First-principles data

With SG4, we obtain for a (100)-oriented Cl$_{2}$Li surface (P$\bar{1}$, no. 2) (10.5 Å thick layer) (remark: doubtful: it includes the strain energy of another functional's geometry) a surface energy σ of 0.09 J m⁻².

Calculations on Np2Se5 (P42/nmc) with DFT (PBEsol) (remark: doubtful: the k-mesh, or the interpolation on it, may be too coarse) yield a magnetic moment of 0.90 μ_B/atom.